When a single Cu adatom on Al(111) with 0.25 ML Si substituted into the top layer is calculated with r2SCAN+rVV10 (remark: the adatom is metastable, as it's lower once it enters or rearranges the surface; it's partly embedded in the top layer; the added element's arrangement is assumed), the exchange-reaction energy with a surface atom is -0.648 eV.